Calculated properties

gaseous Bi(OH)2, name: dihydroxobismuth | ωB97X-D3(BJ) | Hirshfeld charge on Bi: 0.49 e | net Hirshfeld charge per coordinated OH group: -0.24 e | spin population (Hirshfeld) of the bismuth atom: 0.88 | Hirshfeld spin population on each OH ligand: 0.06
α-cristobalite SiO2(101) with 4.9 Q³ silanols/nm², N atom (in CHNO; bonded to H and C, and to Si of the surface) of reacted HNCO (turned into CH2NO2 (with OH from the slab, on Si)), coverage 0.61 per nm² | r²SCAN ΔSCF on r²SCAN+rVV10 geometries (remark: not checked against measurements; other products may be lower) | XPS chemical shift of N 1s vs. N bonded to H and C in the free HNCO molecule: -1.14 eV | initial-state part of the N 1s shift (relative to N bonded to H and C in gaseous HNCO): 0.32 eV | final-state (screening) part of the N 1s shift (relative to N bonded to H and C in gaseous HNCO): -1.46 eV
amorphous HfO2 surface bearing 6.7 OH groups per nm², reaction [C6H6N]* + MoO2Cl2 → Cl* + [C6H6N]MoO2Cl at a full inhibitor layer of aniline (bound by aniline + OH* → C6H6N* + H2O; 4.2 per nm²), less one molecule per cell,, 1.19 nm² cell, gas at 10 Pa | transition-state theory on rev-vdW-DF2//r²SCAN+rVV10 (remark: not checked against measurements; from a constrained structure, not a true saddle; one patch of a glass that a learned potential made; the constraint may raise the top; with estimated vibrations) | log10 of the forward rate constant from the adsorbed state (s⁻¹) at 400 °C: 5.5
Mo(110) without adsorbates, one impact of a neutral 25 eV F atom, incident along the normal, aimed at a point 0.1 Å from the highest Mo atom, on a line that passes 0.10 Å from Mo at the top and 1.47 Å from Mo 2.1 Å below the top, slab at 0 K, at the moment of the greatest force on the projectile | r²SCAN+rVV10 on r²SCAN geometries (remark: not checked against measurements; one trajectory, not a mean) | potential energy change ΔE_pot from the resting slab and far-off projectile: 20.77 eV
an isolated pair of neutral Pd and Pt atoms, lowest electronic state found, head-on collision, by centre-of-mass energy | scalar-relativistic PBE0 (remark: not checked against measurements) | internuclear separation at closest approach for E = 300 eV: 0.973 angstrom | internuclear separation at closest approach for E = 1000 eV: 0.740 angstrom | internuclear separation at closest approach for E = 3000 eV: 0.545 angstrom
beta-silicon nitride (P6_3/m, No. 176), pair made of P substituting for Si and a N monovacancy (P(Si)–V(N)), charge 0, on the N site with 3 Si at 1.73 to 1.74 Å, atom: N with 1 P at 1.72 Å and 2 Si at 1.74 to 1.76 Å, 1.7 Å from the defect | PBEsol ΔSCF on r²SCAN geometries (remark: such values missed their lab check) | N 1s BE shift referenced to the same crystallographic site in the pristine host: 0.32 eV | ΔEB(N 1s) relative to the perfect-crystal N site average: 0.41 eV
reduced-density amorphous InGaZnO4 (ρ = 4.75 g cm⁻³), O atom (of a hydroxyl; neighbours Zn at 2.21 Å (which has 4 O), In at 2.26 Å (6 O), In at 2.43 Å (6 O); H at 0.973 Å; 0.97 Å from the defect) at interstitial H (charge +1; as a hydroxyl; nearest metals Zn at 2.6 Å, In at 2.6 Å, In at 2.7 Å, Ga at 3.3 Å and Ga at 3.6 Å) | HSE06 on r²SCAN geometries (remark: such values missed their lab check; a learned potential made the glass; includes a lasting rearrangement of the glass) | ¹⁷O quadrupolar coupling constant C_Q: -5.36 MHz | EFG asymmetry parameter η: 0.50
the gas-phase ion-pair formation e⁻ + IrF(CO)3 → IrF(CO)2⁻ + CO⁺ + e⁻ | ωB97M-V//ωB97X-D3(BJ) (remark: not checked against measurements) | Eth (thermochemical, 0 K): 13.83 eV
aluminum nitride (P6_3mc, No. 186), wurtzite structure, in hydrostatic tension | r²SCAN | d(Al–N) of the most stretched bond at mean linear strain ε = 0%: 1.899 angstrom | d(Al–N) of the most stretched bond at mean linear strain ε = 0.8%: 1.914 angstrom | d(Al–N) of the most stretched bond at mean linear strain ε = 2%: 1.936 angstrom | d(Al–N) of the most stretched bond at mean linear strain ε = 4%: 1.974 angstrom | d(Al–N) of the most stretched bond at mean linear strain ε = 6%: 2.013 angstrom | d(Al–N) of the most stretched bond at mean linear strain ε = 8%: 2.052 angstrom
amorphous mixed oxide of indium, gallium and zinc in the atomic proportions 2:2:1, In atom (bonded to 4 O at 2.03 to 2.08 Å), defect-free, quenched sample 6 | r²SCAN with semicore states (remark: such values missed their lab check, which had only other elements; a learned potential made the glass) | ¹¹⁵In quadrupolar coupling constant C_Q: -252 MHz
diamond (carbon), Ti substitutional (Ti(C)), charge -1, spin 1/2, about D2d symmetry | HSE | total carbon spin population: 0.26 electrons | total titanium spin population: 0.74 electrons
SiHBrI⁺ + Br + 2e⁻ channel in electron ionization of gaseous SiHBr2I | CCSD(T)//ωB97X-D3(BJ) (remark: not checked against measurements) | Eth (thermochemical, 0 K): 11.25 eV
SbO + O⁻ channel of DEA to gaseous SbO2 | ωB97M-V//ωB97X-D3(BJ) (remark: not checked against measurements) | Eth (thermochemical, 0 K): 1.55 eV
surface reaction SiCl3N(C(CH3)(NCH3))(CH3)(ads) → Me-amd(ads) + SiCl3(ads) on NiSi2(111) (Si termination), Me-amd: N,N'-dimethylacetamidinate | optB88-vdW//rev-vdW-DF2 (remark: the same calculation in rev-vdW-DF2 missed its lab check; only an estimate, as no saddle converged) | ETS relative to the gas-phase reactant: 0.24 eV
an isolated pair of neutral V and Ru atoms, lowest electronic state found, positive if the Ru end is positive | scalar-relativistic r²SCAN | dipole moment at R = 1.2 Å: -1.61 D | dipole moment at R = 1.3 Å: -1.40 D | dipole moment at R = 1.4 Å: -1.20 D | dipole moment at R = 1.5 Å: -1.03 D | dipole moment at R = 1.6 Å: -0.92 D | dipole moment at R = 1.8 Å: -1.02 D
surface reaction CHNC* + O* ⟶ CNC* + OH* on the Co(0001) slab | RPBE//rev-vdW-DF2 | transition-state energy relative to the separately adsorbed reactants: 1.31 eV
two-atom system of uncharged Ge and Os in free space, lowest electronic state found, spin-unrestricted | scalar-relativistic LDA (remark: unlike r2SCAN's) | net number of unpaired electrons at 0.35 Å: 0.00
Ta-terminated rock-salt TaN(111) barrier layer of 7 atomic planes between fcc Ir(111) leads, listed from the bottom up, matched at 4:3:4 surface cells, strained by up to 0.7%, each crystal's close-packed rows turned from the last one's by 30° then 30°, the two leads twinned | RPBE (remark: the same calculation in r2SCAN missed its lab check; an idealized interface) | adhesion strength as work of adhesion, TaN to overlying Ir: 5.33 J/m^2
w-Al0.83Sc0.17N:Y with Y at 12.5% of cation sites, stress-free, one quasi-random Al34Sc8Y6N48 cell, uniform polarization reversal through the layered hexagonal structure | HSE06 on r²SCAN+rVV10 geometries (remark: not checked against measurements) | polarization reversal barrier: 139.0 meV per formula unit
reaction OH* → H* + O* on Si-terminated ZrSi2(021) (axes c < a < b) | r²SCAN+rVV10//rev-vdW-DF2 (remark: the same calculation in rev-vdW-DF2 missed its lab check) | ETS − EIS, with the adsorbed reactant as initial state: 1.22 eV
bare Ru(0001) versus methylated amorphous SiO2 (a model of SiOCH), with 2.8 Si-CH3 and 1.4 OH per nm², initial uptake of tricarbonyl(trimethylenemethane)ruthenium after the inhibitor 1-hexyne (100 Pa; a full layer wherever it stays), precursor at 10 Pa | transition-state theory on rev-vdW-DF2//r²SCAN+rVV10 (no better than guessing on published processes) (remark: this method missed its lab check on sticking probabilities; first steps on ideal surfaces, not a film's selectivity; one patch of a glass that a learned potential made; the limits are for a further step that takes 1 s or no time; the slab may have a lower form; this approach missed its lab check on selectivity; uptake on Ru(0001) may be too low; uptake on SiOCH may be too low) | log10 uptake-rate ratio, Ru(0001) over SiOCH, at 250 °C (lower bound): -71.4 | log10 uptake-rate ratio, Ru(0001) over SiOCH, at 350 °C (lower bound): -60.0 | upper bound of log_10(r_Ru(0001)/r_SiOCH), r = uptake rate, at 250 °C: -69.0 | upper bound of log_10(r_Ru(0001)/r_SiOCH), r = uptake rate, at 350 °C: -55.9
unpassivated Ti(0001) surface, reaction MoCl5 → MoCl4* + Cl* (dissociative adsorption), 1.19 nm² cell | r²SCAN+rVV10 (remark: r2SCAN+rVV10's magnetism here may be an artefact) | transition-state interatomic distance of the Mo–Cl bond broken in the reaction: 2.57 angstrom | lower bound on the imaginary mode frequency at the first-order saddle point: 59 1/cm
CCHO(ads) on Ir(211) | optB88-vdW//rev-vdW-DF2 (remark: the same calculation in rev-vdW-DF2 missed its lab check) | E_form (ref. CH4(g), H2O(g), H2(g)): 2.14 eV
α-AlF3(01-12) decorated with a single added AlF3 unit, reaction Al* + F* + HNMe2(g) → Al(NMe2)* + HF(g) at the added Al atom (originally bonded to 5 F), 1.92 nm² cell | ωB97M-V//r²SCAN+rVV10 (remark: not checked against measurements) | ΔE of ligand uptake: 0.28 eV